[HSE06 with spin–orbit coupling] Ir2ZnB2 (space group I4/mmm), holes: Seebeck coefficient at 300 K and a carrier concentration of 1e+18 cm⁻³ = 17 uV/K, Seebeck coefficient at 300 K and a carrier concentration of 1e+19 cm⁻³ = 17 uV/K, Seebeck coefficient at 300 K and a carrier concentration of 1e+20 cm⁻³ = 18 uV/K, Seebeck coefficient at 300 K and a carrier concentration of 1e+21 cm⁻³ = 19 uV/K
[HSE06 with spin–orbit coupling] Bi3SeS3 (space group P2_1/m), p-type carriers: Seebeck coefficient at 300 K and a carrier concentration of 1e+21 cm⁻³ = -8 uV/K
[r2SCAN with spin–orbit coupling] Mg2Sr2As3 (space group C2/m), n-type conduction (remark: The undoped crystal's own electrons and holes change the coefficient by 10 μV/K or more up to 10¹⁸ per cm³ at 600 K and up to 10¹⁹ at 900 K, and the second set's often at heavier doping and lower temperature too. Those values hang on the gap, and on giving electrons and holes the same relaxation time. r2SCAN usually makes a gap too narrow. HSE06 gives these bands a gap of 1.00 eV): Seebeck coefficient at 300 K and a carrier concentration of 1e+21 cm⁻³ = 1 uV/K
[r2SCAN with spin–orbit coupling] PdNb2S6 (space group C2/m), n-type conduction (remark: The undoped crystal's own electrons and holes change the coefficient by 10 μV/K or more up to 10²¹ per cm³ at 300 K, up to 10²¹ at 600 K and up to 10²¹ at 900 K, and the second set's often at heavier doping and lower temperature too. Those values hang on the overlap, and on giving electrons and holes the same relaxation time. r2SCAN can close a real gap. HSE06 gives these bands a gap of 0.01 eV): Seebeck coefficient at 300 K and a carrier concentration of 1e+21 cm⁻³ = -7 uV/K
[r2SCAN with spin–orbit coupling] kermesite (Sb2OS2), n-type conduction: Seebeck coefficient at 300 K and a carrier concentration of 1e+21 cm⁻³ = -15 uV/K
[HSE06 with spin–orbit coupling] Bi3O4Cl (space group C2/c), n-type conduction: Seebeck coefficient at 300 K and a carrier concentration of 1e+21 cm⁻³ = -29 uV/K
[HSE06 with spin–orbit coupling] BaAlBO3F2 (space group P-62c), n-type conduction: Seebeck coefficient at 300 K and a carrier concentration of 1e+18 cm⁻³ = -391 uV/K, Seebeck coefficient at 300 K and a carrier concentration of 1e+20 cm⁻³ = -62 uV/K
[HSE06 with spin–orbit coupling] LaGa3B4O12 (space group R32), n-type conduction: Seebeck coefficient at 300 K and a carrier concentration of 1e+18 cm⁻³ = -475 uV/K, Seebeck coefficient at 300 K and a carrier concentration of 1e+19 cm⁻³ = -287 uV/K, Seebeck coefficient at 300 K and a carrier concentration of 1e+20 cm⁻³ = -150 uV/K, Seebeck coefficient at 300 K and a carrier concentration of 1e+21 cm⁻³ = -47 uV/K
[HSE06 with spin–orbit coupling] Mg5Te4Se (space group P3m1), electrons: Seebeck coefficient at 300 K and a carrier concentration of 1e+18 cm⁻³ = -336 uV/K, Seebeck coefficient at 300 K and a carrier concentration of 1e+19 cm⁻³ = -144 uV/K, Seebeck coefficient at 300 K and a carrier concentration of 1e+20 cm⁻³ = -20 uV/K
[r2SCAN with spin–orbit coupling] Bi3InTe6 (space group R3m), holes (remark: The undoped crystal's own electrons and holes change the coefficient by 10 μV/K or more up to 10¹⁹ per cm³ at 300 K, up to 10²⁰ at 600 K and up to 10²⁰ at 900 K, and the second set's often at heavier doping and lower temperature too. Those values, of which some even have their sign reversed, hang on the gap, and on giving electrons and holes the same relaxation time. r2SCAN usually makes a gap too narrow. HSE06 gives these bands a gap of 0.03 eV): Seebeck coefficient at 300 K and a carrier concentration of 1e+21 cm⁻³ = 45 uV/K
[HSE06 with spin–orbit coupling] CuAg2SbS4 (space group I-42m), p-type carriers: Seebeck coefficient at 300 K and a carrier concentration of 1e+18 cm⁻³ = 530 uV/K, Seebeck coefficient at 300 K and a carrier concentration of 1e+19 cm⁻³ = 334 uV/K, Seebeck coefficient at 300 K and a carrier concentration of 1e+20 cm⁻³ = 155 uV/K, Seebeck coefficient at 300 K and a carrier concentration of 1e+21 cm⁻³ = 57 uV/K
[r2SCAN with spin–orbit coupling] BiCuBa (space group P6_3/mmc), p-type carriers (remark: The undoped crystal's own electrons and holes change the coefficient by 10 μV/K or more up to 10²⁰ per cm³ at 300 K, up to 10²⁰ at 600 K and up to 10²⁰ at 900 K, and the second set's often at heavier doping and lower temperature too. Those values, of which some even have their sign reversed, hang on the overlap, and on giving electrons and holes the same relaxation time. r2SCAN can close a real gap): Seebeck coefficient at 300 K and a carrier concentration of 1e+21 cm⁻³ = 15 uV/K
[HSE06 with spin–orbit coupling] AuLaBa2O6 (space group Fm-3m), p-type carriers: Seebeck coefficient at 300 K and a carrier concentration of 1e+18 cm⁻³ = 726 uV/K, Seebeck coefficient at 300 K and a carrier concentration of 1e+19 cm⁻³ = 528 uV/K, Seebeck coefficient at 300 K and a carrier concentration of 1e+20 cm⁻³ = 331 uV/K, Seebeck coefficient at 300 K and a carrier concentration of 1e+21 cm⁻³ = 147 uV/K
[HSE06 with spin–orbit coupling] SrBa2BN3 (space group P4/mmm), p-type carriers: Seebeck coefficient at 300 K and a carrier concentration of 1e+18 cm⁻³ = 616 uV/K, Seebeck coefficient at 300 K and a carrier concentration of 1e+19 cm⁻³ = 419 uV/K, Seebeck coefficient at 300 K and a carrier concentration of 1e+20 cm⁻³ = 233 uV/K, Seebeck coefficient at 300 K and a carrier concentration of 1e+21 cm⁻³ = 104 uV/K
[r2SCAN with spin–orbit coupling] IrYGe2 (space group Immm), n-type conduction (remark: The undoped crystal's own electrons and holes change the coefficient by 10 μV/K or more up to 10²¹ per cm³ at 300 K, up to 10²¹ at 600 K and up to 10²¹ at 900 K, and the second set's often at heavier doping and lower temperature too. Those values hang on the overlap, and on giving electrons and holes the same relaxation time. HSE06 gives these bands no gap): Seebeck coefficient at 300 K and a carrier concentration of 1e+20 cm⁻³ = -4 uV/K
[r2SCAN with spin–orbit coupling] Ag6SiO8Se (space group I4_1/amd), p-type carriers (remark: The undoped crystal's own electrons and holes change the coefficient by 10 μV/K or more up to 10²⁰ per cm³ at 300 K, up to 10²⁰ at 600 K and up to 10²¹ at 900 K, and the second set's often at heavier doping and lower temperature too. Those values, of which some even have their sign reversed, hang on the gap, and on giving electrons and holes the same relaxation time. r2SCAN can close a real gap. HSE06 gives these bands a gap of 0.81 eV): Seebeck coefficient at 300 K and a carrier concentration of 1e+19 cm⁻³ = -1 uV/K, Seebeck coefficient at 300 K and a carrier concentration of 1e+21 cm⁻³ = 29 uV/K
[r2SCAN with spin–orbit coupling] 27R-SiC, p-type carriers: Seebeck coefficient at 300 K and a carrier concentration of 1e+18 cm⁻³ = 599 uV/K, Seebeck coefficient at 300 K and a carrier concentration of 1e+19 cm⁻³ = 401 uV/K, Seebeck coefficient at 300 K and a carrier concentration of 1e+20 cm⁻³ = 212 uV/K, Seebeck coefficient at 300 K and a carrier concentration of 1e+21 cm⁻³ = 67 uV/K
[r2SCAN with spin–orbit coupling] Ba3B2N4 (space group P2_12_12_1), n-type conduction: Seebeck coefficient at 300 K and a carrier concentration of 1e+21 cm⁻³ = -25 uV/K
[HSE06 with spin–orbit coupling] NaCuO (space group I4/mmm), holes (remark: The holes are so heavy that they may hop rather than move in bands, which the calculation assumes): Seebeck coefficient at 300 K and a carrier concentration of 1e+18 cm⁻³ = 736 uV/K, Seebeck coefficient at 300 K and a carrier concentration of 1e+19 cm⁻³ = 538 uV/K, Seebeck coefficient at 300 K and a carrier concentration of 1e+20 cm⁻³ = 341 uV/K, Seebeck coefficient at 300 K and a carrier concentration of 1e+21 cm⁻³ = 153 uV/K
[HSE06 with spin–orbit coupling] TlHf2C (space group P6_3/mmc), p-type carriers: Seebeck coefficient at 300 K and a carrier concentration of 1e+20 cm⁻³ = 2 uV/K, Seebeck coefficient at 300 K and a carrier concentration of 1e+21 cm⁻³ = 6 uV/K
[r2SCAN with spin–orbit coupling] Bi2GeO5 (space group C2/c), electrons: Seebeck coefficient at 300 K and a carrier concentration of 1e+21 cm⁻³ = -36 uV/K
[HSE06 with spin–orbit coupling] Al5C3N (space group P6_3/mmc), n-type conduction: Seebeck coefficient at 300 K and a carrier concentration of 1e+18 cm⁻³ = -468 uV/K, Seebeck coefficient at 300 K and a carrier concentration of 1e+19 cm⁻³ = -273 uV/K, Seebeck coefficient at 300 K and a carrier concentration of 1e+20 cm⁻³ = -108 uV/K
[r2SCAN with spin–orbit coupling] GaGeSb (space group P-3m1), n-type conduction (remark: The undoped crystal's own electrons and holes change the coefficient by 10 μV/K or more up to 10²⁰ per cm³ at 300 K, up to 10²⁰ at 600 K and up to 10²⁰ at 900 K, and the second set's often at heavier doping and lower temperature too. Those values, of which some even have their sign reversed, hang on the overlap, and on giving electrons and holes the same relaxation time. r2SCAN can close a real gap): Seebeck coefficient at 300 K and a carrier concentration of 1e+19 cm⁻³ = -2 uV/K
[HSE06 with spin–orbit coupling] ThCuKS3 (space group Cmcm), p-type carriers: Seebeck coefficient at 300 K and a carrier concentration of 1e+18 cm⁻³ = 666 uV/K, Seebeck coefficient at 300 K and a carrier concentration of 1e+19 cm⁻³ = 468 uV/K, Seebeck coefficient at 300 K and a carrier concentration of 1e+20 cm⁻³ = 278 uV/K, Seebeck coefficient at 300 K and a carrier concentration of 1e+21 cm⁻³ = 126 uV/K
[r2SCAN with spin–orbit coupling] AuCuTeSe3 (space group P2_1/m), p-type carriers (remark: The undoped crystal's own electrons and holes change the coefficient by 10 μV/K or more up to 10¹⁹ per cm³ at 300 K, up to 10²⁰ at 600 K and up to 10²⁰ at 900 K, and the second set's often at heavier doping and lower temperature too. Those values, of which some even have their sign reversed, hang on the gap, and on giving electrons and holes the same relaxation time. r2SCAN usually makes a gap too narrow. HSE06 gives these bands a gap of 0.37 eV): Seebeck coefficient at 300 K and a carrier concentration of 1e+21 cm⁻³ = 45 uV/K
[HSE06 with spin–orbit coupling] Heusler InAg2Li, p-type carriers: Seebeck coefficient at 300 K and a carrier concentration of 1e+18 cm⁻³ = 0 uV/K, Seebeck coefficient at 300 K and a carrier concentration of 1e+19 cm⁻³ = 0 uV/K, Seebeck coefficient at 300 K and a carrier concentration of 1e+20 cm⁻³ = 0 uV/K, Seebeck coefficient at 300 K and a carrier concentration of 1e+21 cm⁻³ = 0 uV/K
[HSE06 with spin–orbit coupling] Rb2Si2O5 (space group C2/c), p-type carriers (remark: The holes are so heavy that they may hop rather than move in bands, which the calculation assumes): Seebeck coefficient at 300 K and a carrier concentration of 1e+21 cm⁻³ = 127 uV/K
[r2SCAN with spin–orbit coupling] Sr3GeO (space group Pnma), holes (remark: The undoped crystal's own electrons and holes change the coefficient by 10 μV/K or more up to 10¹⁸ per cm³ at 600 K and up to 10¹⁹ at 900 K, and the second set's often at heavier doping and lower temperature too. Those values hang on the gap, and on giving electrons and holes the same relaxation time. r2SCAN usually makes a gap too narrow. HSE06 gives these bands a gap of 0.70 eV): Seebeck coefficient at 300 K and a carrier concentration of 1e+21 cm⁻³ = 30 uV/K
[HSE06 with spin–orbit coupling] CaTe2O5 (space group P2_1/c), p-type carriers: Seebeck coefficient at 300 K and a carrier concentration of 1e+21 cm⁻³ = 104 uV/K
[HSE06 with spin–orbit coupling] Rb2PbO3 (space group Cmc21), holes: Seebeck coefficient at 300 K and a carrier concentration of 1e+18 cm⁻³ = 710 uV/K, Seebeck coefficient at 300 K and a carrier concentration of 1e+19 cm⁻³ = 512 uV/K, Seebeck coefficient at 300 K and a carrier concentration of 1e+20 cm⁻³ = 311 uV/K, Seebeck coefficient at 300 K and a carrier concentration of 1e+21 cm⁻³ = 96 uV/K
[HSE06 with spin–orbit coupling] Ti2FeNiSb2 (space group R3m), electrons: Seebeck coefficient at 300 K and a carrier concentration of 1e+18 cm⁻³ = -734 uV/K, Seebeck coefficient at 300 K and a carrier concentration of 1e+19 cm⁻³ = -536 uV/K, Seebeck coefficient at 300 K and a carrier concentration of 1e+20 cm⁻³ = -340 uV/K, Seebeck coefficient at 300 K and a carrier concentration of 1e+21 cm⁻³ = -163 uV/K
[HSE06 with spin–orbit coupling] Sb4SiTe7 (space group P-3m1), p-type carriers: Seebeck coefficient at 300 K and a carrier concentration of 1e+21 cm⁻³ = 6 uV/K